DFT results

SnTiS2Se2, sheet
functional: PET-OMat-S (machine-learned potential)
lowest optical phonon at the zone centre (negative if imaginary): -110.7 cm⁻¹

Na₄NiO₄ (space group #12)
functional: PET-OMat-S (machine-learned potential)
lowest optical phonon at the zone centre (negative if imaginary): 113.2 cm⁻¹